Calculations on the (110) face of Re₃HSe₄ in C2/m with r²SCAN+rVV10 (remark: may be polar) yield a specific surface energy of 0.43 J m⁻². Calculations on CaGaSb₂ in Pmc2₁ with r2SCAN yield a density of 4.97 g cm⁻³, a decomposition energy ΔEd (compound minus competing phases) of 58 meV atom⁻¹, an E_coh of 3.11 eV/atom and an electronic density of states at the Fermi level N(EF) of 0.15 per eV per atom.